Ca-doped tetragonal (P42/nmc) HfO<sub>2</sub> with Ca on 3.12% of cation sites and compensating vacancies on 1.56% of O sites, Hf<sub>31</sub>CaO<sub>63</sub> SQS supercell, one configuration, matched to the polar phase's (001) plane at -1% biaxial strain, own lowest-energy orientation by r²SCAN+rVV10 => effective coordination number (ECN) of Ca 6.7, d<sub>mean</sub>(Ca), bond length 2.314 angstrom, effective coordination number (ECN) of Hf 6.6, d<sub>mean</sub>(Hf), bond length 2.129 angstrom, effective coordination number (ECN) of O 3.3, d<sub>mean</sub>(O), bond length 2.133 angstrom